According to PBEsol, a (110)-oriented slab of Co1 Fe5 Ni4 (about 8 Å thick ({310} on the underlying tetragonal axes), with Mn for the outermost Fe) has an average nearest-neighbor distance of 2.422 Å, a vertical distance between the top and bottom atoms of 7.245 Å and a substituent–host nearest-neighbor distance in the film of 2.468 Å.
At the AM05 level, a neutral Fe-on-Ga antisite in Fe6Ga2B [P31m] (27-atom cell) shows a DOS near E$_{F}$ (about ±0.4 eV) of 0.776 states/eV per atom, an electron spin polarization in an energy window around E$_{F}$ of -37.34 %, a net μ$_{spin}$ per cell of 42.89 Bohr magnetons and a highest spin moment of any atom of 2.533 Bohr magnetons.